Compound & System & Theory & Remark & WF [eV] \\
\hline
HgPF6Br & indium substituting for mercury (In(Hg)) in a sheet, doped with 25% indium & DFT-HSE06 & doubtful & 7.57 \\